Computed values

When the surface reaction CHCHCHCH_ads → CHCHCHC_ads + H_ads on single-crystal Ru(0001) is calculated with harmonic transition-state theory on r2SCAN+rVV10//rev-vdW-DF2 (remark: the same calculation in rev-vdW-DF2 missed its lab check on barriers), the log10(k_1/s⁻¹), forward step, T = 200 °C is 11.7, the log10(k_1/s⁻¹), forward step, T = 300 °C is 12.0, the log10(k_1/s⁻¹), forward step, T = 400 °C is 12.2 and the 300 °C reverse rate constant per site at unit coverages, log10(k/s⁻¹) is 7.7.
We ran harmonic transition-state theory on optB88-vdW//rev-vdW-DF2 on the reaction CH3CH2OH* + O* → CH3CH2O* + OH* on the Mo(110) surface (remark: the same calculation in rev-vdW-DF2 missed its lab check on barriers) and found that its log10 of the forward rate constant in s⁻¹ at 200 °C, per site at unit coverages is 12.1, its log10 of the forward rate constant in s⁻¹ at 300 °C, per site at unit coverages is 12.2, its log10 of the forward rate constant in s⁻¹ at 400 °C, per site at unit coverages is 12.2 and its 300 °C reverse rate constant per site at unit coverages, log10(k/s⁻¹) is 7.9.